Computed values

With AM05, we obtain for the (10-10) surface of ScAuSn (space group P63mc) (3.9 Å film) a density of states within about 0.2 eV of the Fermi level of 1.062 states/eV per atom. Calculations on the (100) surface of Ba4Sr4Ca5 (space group I4/m) (14.8 Å film) with r²SCAN yield a density of states within about 0.2 eV of the Fermi level of 1.360 states/eV per atom. Calculations on monoclinic ordered Mg0.125Hg0.125Cd0.75S0.5Se0.5 (space group Pm, No. 6) with HSE06 yield a volume of 26.9 Å³ per atom. With r²SCAN, we obtain for N substituting for O in CdGeTeO6 (space group P312) (1 in 18) a substitution energy of 4.50 eV.